{"formula": "(1 0 0) tetragonal ScCoFeGe2 surface", "sg": "I-4m2", "case": "slab thickness = 7.7 Å", "xc": "HISS", "net magnetic moment [μB per atom]": 0.8}
{"formula": "(0 0 1) tetragonal Ni8Al surface", "sg": "I4/mmm", "case": "slab thickness = 7.0 Å", "xc": "HSE", "remark": "doubtful: the cells may be in different spin or electronic states, so their differences needn't come from the stated change", "net magnetic moment [μB per atom]": 0.7}
{"formula": "Mn2HfWO8", "sg": "Cmmm", "xc": "GGA-PBEsol", "remark": "not the ground state", "net magnetic moment [μB per atom]": 0.7}
{"formula": "orthorhombic ZrUS2Se2", "sg": "Pmn21", "xc": "r²SCAN", "net magnetic moment [μB per atom]": 0.3}